crystal	space group	method	computed least direct gap [eV]
SrZrV<sub>2</sub>O<sub>8</sub>	C2/m, no. 12	hybrid DFT (HSE06)	4.61
CsLi<sub>2</sub>Cl<sub>3</sub>	Imm2, no. 44	hybrid DFT (HSE06)	6.73
Li<sub>2</sub>CuP	F-43m, no. 216	DFT (r2SCAN)	1.85
Cs<sub>2</sub>BaHg<sub>2</sub>F<sub>4</sub>	P-1, no. 2	r²SCAN+rVV10	1.70